Calculated properties

## Bi2MnTe4 (R-3m)
revTPSS results
formation energy per atom: -0.21 eV per atom

## KAg2SbS4 (I-42m)
BEEF-vdW results
formation energy per atom: -0.42 eV per atom